crystal	symmetry	theory	calculated bandgap [eV]
Na3LaNp2Te6	C2/m	DFT-HSE06	1.30